Computed values

Within PET-MAD-S 1.6 (machine-learned potential), ordered Hg0.6Zn0.4Te in R3m is found to have a lowest optical phonon at the zone centre (negative if imaginary) of 17.31 cm⁻¹.

Within PET-OMat-S+D3(BJ) (machine-learned potential), SnZr2Se6 in P-31m is found to have a lowest optical phonon at the zone centre (negative if imaginary) of 44.57 cm⁻¹.

Ta3Ag2 in I4/mmm was studied in MACE-MPA-0 (machine-learned potential), where its lowest optical phonon at the zone centre (negative if imaginary) equals 76.72 cm⁻¹.

Within MACE-MPA-0 (machine-learned potential), Hf2Fe2In in P4/mbm is found to have a lowest optical phonon at the zone centre (negative if imaginary) of 69.50 cm⁻¹.

Within rVV10, Pd3Nb2S8 in P-3m1 is found to have a lowest optical phonon at the zone centre (negative if imaginary) of 71.69 cm⁻¹.

Ir3PtGe2 in P-6m2 was studied in PET-OMat-S (machine-learned potential), where its lowest optical phonon at the zone centre (negative if imaginary) equals -68.07 cm⁻¹.

Within PBEsol+D3(BJ), Ba2SrS3 in P-3m1 is found to have a lowest optical phonon at the zone centre (negative if imaginary) of 74.97 cm⁻¹.

Sn2CaS3 in I4/mmm was studied in PET-OMAD-S (machine-learned potential), where its lowest optical phonon at the zone centre (negative if imaginary) equals 48.04 cm⁻¹.

In4Al2Sr3 in C2/m was studied in PBEsol, where its lowest optical phonon at the zone centre (negative if imaginary) equals 38.96 cm⁻¹.

Within SevenNet-l3i5 (machine-learned potential), Ga2S2Te in Immm is found to have a lowest optical phonon at the zone centre (negative if imaginary) of -141.6 cm⁻¹.

Within SevenNet-l3i5 (machine-learned potential), Ba2Ni3PdP8 in P-4m2 is found to have a lowest optical phonon at the zone centre (negative if imaginary) of 32.02 cm⁻¹.

Within r2SCAN, Bi2UO6 in P-3m1 (+1% (0001) biaxial strain) is found to have a lowest optical phonon at the zone centre (negative if imaginary) of 61.88 cm⁻¹, a mean electronic relative permittivity of 7.023, a long-wavelength refractive index (mean over directions) of 2.650 and a birefringence (extraordinary less ordinary index) of -0.053.

Within PBEsol, BaHSeI in P63mc is found to have a lowest optical phonon at the zone centre (negative if imaginary) of 30.64 cm⁻¹, a mean electronic relative permittivity of 3.843, a long-wavelength refractive index (mean over directions) of 1.960 and a birefringence (extraordinary less ordinary index) of -0.071.

Within PBEsol, Cs2NaFeBr6 in Fm-3m (remark: not the ground state) is found to have a lowest optical phonon at the zone centre (negative if imaginary) of 19.71 cm⁻¹.

PdSiTe in Pca21 was studied in PET-MAD-S 1.6 (machine-learned potential), where its lowest optical phonon at the zone centre (negative if imaginary) equals 85.72 cm⁻¹.

InBi2Se4Cl in C2/m was studied in r2SCAN (remark: doubtful: it relaxed to a cell whose proportions differ from the given one's by over 8%), where its lowest optical phonon at the zone centre (negative if imaginary) equals 31.98 cm⁻¹.

CoTa5Si2 in P-4m2 was studied in PBEsol, where its lowest optical phonon at the zone centre (negative if imaginary) equals 102.7 cm⁻¹.

ZrBaN2 in R-3m was studied in SevenNet-0 (machine-learned potential), where its lowest optical phonon at the zone centre (negative if imaginary) equals 62.08 cm⁻¹.

Within PET-OMat-S (machine-learned potential), Al4InNP4 in R3m is found to have a lowest optical phonon at the zone centre (negative if imaginary) of 48.16 cm⁻¹.

Ti2N2S in Cmc21 was studied in r2SCAN, where its lowest optical phonon at the zone centre (negative if imaginary) equals 77.62 cm⁻¹, its mean electronic relative permittivity equals 7.181 and its long-wavelength refractive index (mean over directions) equals 2.680.

InRhRuTi in F-43m was studied in PBEsol, where its lowest optical phonon at the zone centre (negative if imaginary) equals 204.2 cm⁻¹.

zinc-blende GaSb (-1.6% (001) biaxial strain) was studied in LDA, where its lowest optical phonon at the zone centre (negative if imaginary) equals 235.8 cm⁻¹.

Pt6Eu2Si in C2/m was studied in PBEsol, where its lowest optical phonon at the zone centre (negative if imaginary) equals 62.72 cm⁻¹.

Within PBEsol, Ru4Ti3Mg in R-3m is found to have a lowest optical phonon at the zone centre (negative if imaginary) of 144.9 cm⁻¹.

Zn7S5SeTe in R3m was studied in PET-MAD-S 1.6 (machine-learned potential), where its lowest optical phonon at the zone centre (negative if imaginary) equals 30.53 cm⁻¹.

Within SevenNet-0 (machine-learned potential), CuAg7 in C2/m is found to have a lowest optical phonon at the zone centre (negative if imaginary) of 45.80 cm⁻¹.

Al2In4Sb3As3 in P3m1 was studied in PET-MAD-S 1.6 (machine-learned potential), where its lowest optical phonon at the zone centre (negative if imaginary) equals 25.77 cm⁻¹.

Within PET-OMat-S (machine-learned potential), Ag3VF7 in Cm is found to have a lowest optical phonon at the zone centre (negative if imaginary) of -83.49 cm⁻¹.

Within MACE-MPA-0 (machine-learned potential), HgWO4 in I41/a is found to have a lowest optical phonon at the zone centre (negative if imaginary) of 55.59 cm⁻¹.

Cu4InSn2Sb in I4/mmm was studied in PBEsol, where its lowest optical phonon at the zone centre (negative if imaginary) equals -40.87 cm⁻¹.

Within PET-MAD-S 1.6 (machine-learned potential), Pb3Rh4HfLa2 in P-4m2 is found to have a lowest optical phonon at the zone centre (negative if imaginary) of 18.51 cm⁻¹.

ordered Ca0.5Sr0.5PTe1.5Se1.5 in P1 was studied in PET-MAD-S 1.6+D3(BJ) (machine-learned potential), where its lowest optical phonon at the zone centre (negative if imaginary) equals 41.16 cm⁻¹.